Computed values

Compound	Symmetry	System	Functional	Remark	Result
SnGe3SSe3	Pm	+3.6% uniaxial strain along [010], other dimensions held	GW (G₀W₀@PBE)	-	calculated electronic band gap 1.14 eV
Cd2Zn2S3Se	Pm	-	Stillinger-Weber (force field)	without LO-TO splitting	highest optical phonon frequency at Γ 434 cm⁻¹